* Ti$_{2}$MoHf$_{2}$N$_{5}$ (Imm2), at the lattice parameters of Hf$_{2}$ZrTi$_{2}$N$_{5}$: LDA density of states N(E) averaged over approximately E$_{F}$ ± 0.2 eV 0.553 states/eV per atom
* Ag2In2SnSb (P-4m2): GGA-PBEsol density of states N(E) averaged over approximately E$_{F}$ ± 0.2 eV 0.374 states/eV per atom
* SnGaFe$_{6}$ (P4/mmm), +2.25% [100]/[001] shear strain: GGA-PBEsol density of states N(E) averaged over approximately E$_{F}$ ± 0.2 eV 0.537 states/eV per atom, near-E$_{F}$ spin polarization -66.65 %, largest atomic spin magnetic moment 2.320 Bohr magnetons, energy relative to the unstrained structure 2.460 meV atom⁻¹, τ$_{shear}$ 2.828 GPa
* ReWSe$_{4}$ (P$\bar{6}$m2), at 1 GPa: optB88-vdW density of states N(E) averaged over approximately E$_{F}$ ± 0.2 eV 0.573 states/eV per atom
* WC-type VN: GGA-PBE (remark: doubtful) density of states N(E) averaged over approximately E$_{F}$ ± 0.2 eV 0.154 states/eV per atom
* HfTi4N5 (R-3m): AM05 density of states N(E) averaged over approximately E$_{F}$ ± 0.2 eV 0.405 states/eV per atom
* HfZrC2 (R-3m): r²SCAN density of states N(E) averaged over approximately E$_{F}$ ± 0.2 eV 0.125 states/eV per atom
* Ni$_{2}$PdRuGe$_{4}$ (Pm): LDA density of states N(E) averaged over approximately E$_{F}$ ± 0.2 eV 0.362 states/eV per atom
* WTa (Cmme), (100) in-plane biaxial strain of -1%: GGA-PBEsol density of states N(E) averaged over approximately E$_{F}$ ± 0.2 eV 0.678 states/eV per atom, average band velocity magnitude at E$_{F}$ 6.031 10⁵ m/s, energy relative to the unstrained structure 3.834 meV atom⁻¹, direction-averaged in-plane stress σ$_{ip}$ (positive for tension) -3.909 GPa
* FeCoPt (P3m1): LDA density of states N(E) averaged over approximately E$_{F}$ ± 0.2 eV 1.220 states/eV per atom, average band velocity magnitude at E$_{F}$ 2.680 10⁵ m/s, near-E$_{F}$ spin polarization -64.02 %, largest atomic spin magnetic moment 2.648 Bohr magnetons
* CdHgCo$_{2}$ (Fm$\bar{3}$m): GGA-PBEsol (remark: not the ground state) density of states N(E) averaged over approximately E$_{F}$ ± 0.2 eV 2.094 states/eV per atom, average band velocity magnitude at E$_{F}$ 1.359 10⁵ m/s, largest atomic spin magnetic moment 1.113 Bohr magnetons
* TiTaSe$_{2}$Te$_{2}$ (P3m1): r²SCAN+rVV10 density of states N(E) averaged over approximately E$_{F}$ ± 0.2 eV 0.537 states/eV per atom
* Re$_{2}$YSiC (Cmcm), (001) in-plane biaxial strain of +1%: GGA-PBE density of states N(E) averaged over approximately E$_{F}$ ± 0.2 eV 0.458 states/eV per atom, energy relative to the unstrained structure 2.737 meV atom⁻¹, direction-averaged in-plane stress σ$_{ip}$ (positive for tension) 2.905 GPa
* CuNi$_{4}$Co$_{3}$ (P4mm), uniaxial [100] strain of -1%: GGA-PBE density of states N(E) averaged over approximately E$_{F}$ ± 0.2 eV 1.218 states/eV per atom, near-E$_{F}$ spin polarization -72.58 %, largest atomic spin magnetic moment 1.733 Bohr magnetons, energy relative to the unstrained structure 0.856 meV atom⁻¹, uniaxial stress σ (positive in tension) -2.618 GPa
* Al$_{2}$CuCo$_{2}$ (I4/mmm): GGA-PBE (remark: doubtful) density of states N(E) averaged over approximately E$_{F}$ ± 0.2 eV 0.776 states/eV per atom
* Nb$_{2}$TiHfSi$_{4}$ (Pm): LAK density of states N(E) averaged over approximately E$_{F}$ ± 0.2 eV 0.438 states/eV per atom
* SnGaCu$_{6}$ (Pmm2), (001) in-plane biaxial strain of +1.6%: GGA-PBE (remark: doubtful: the k-mesh, or the interpolation on it, may be too coarse) density of states N(E) averaged over approximately E$_{F}$ ± 0.2 eV 0.298 states/eV per atom
* CrWB$_{8}$ (C2/m), (100) in-plane biaxial strain of -3%: LDA density of states N(E) averaged over approximately E$_{F}$ ± 0.2 eV 0.100 states/eV per atom
* NiWMo2 (Cmm2), -1.6% uniaxial strain along [100]: GGA-PBEsol density of states N(E) averaged over approximately E$_{F}$ ± 0.2 eV 0.762 states/eV per atom, average band velocity magnitude at E$_{F}$ 4.724 10⁵ m/s, energy relative to the unstrained structure 2.300 meV atom⁻¹, uniaxial stress σ (positive in tension) -3.459 GPa
* TiN, uniaxial [001] strain of +2%: rSCAN density of states N(E) averaged over approximately E$_{F}$ ± 0.2 eV 0.414 states/eV per atom, average band velocity magnitude at E$_{F}$ 7.200 10⁵ m/s, energy relative to the unstrained structure 6.248 meV atom⁻¹, uniaxial stress σ (positive in tension) 10.48 GPa
* L12 TiPt3 (Pm-3m), -1.2% biaxial strain in the (001) plane: MS2 density of states N(E) averaged over approximately E$_{F}$ ± 0.2 eV 0.327 states/eV per atom, average band velocity magnitude at E$_{F}$ 3.059 10⁵ m/s
* NbCrO$_{4}$ (I$\bar{4}$m2): GGA-PBEsol (remark: doubtful) density of states N(E) averaged over approximately E$_{F}$ ± 0.2 eV 0.108 states/eV per atom, near-E$_{F}$ spin polarization 62.64 %
* NbAlO$_{2}$Se$_{2}$ (Cmmm): SCAN density of states N(E) averaged over approximately E$_{F}$ ± 0.2 eV 0.339 states/eV per atom
* HfTaSi$_{2}$ (P2$_{1}$/m): GGA-PBEsol density of states N(E) averaged over approximately E$_{F}$ ± 0.2 eV 0.414 states/eV per atom